DFT results

When CrSnS3 in #11 is calculated with r2SCAN+rVV10, the first-neighbor distance r(Cr–S) is 2.41 Å and the first-neighbor distance r(Sn–S) is 2.50 Å.

We ran r2SCAN with spin–orbit coupling on Pb5Zr3Ti2O15 in R3m and found that its energy separation of the spin-split valence bands is 9 meV, its k-linear spin-splitting coefficient of the valence band is 0.35 eV Å, its magnitude of the conduction-band spin splitting is 9 meV and its spin-splitting coefficient α_CB is 0.23 eV Å.

When cubic LaAlO3 in Pm-3m is calculated with GW (G₀W₀@r2SCAN), the calculated band gap E_g is 5.32 eV. Experimentally, LaAlO3 (perovskite) has a band gap of 5.6 eV (d-state bandgap).

We ran HSE on LaAuO in #129 and found that its calculated minimum direct energy gap is 0.89 eV, its calculated band-gap energy (incl. SOC) is 0.35 eV and its calculated direct gap E_g,dir with spin-orbit coupling included is 0.84 eV.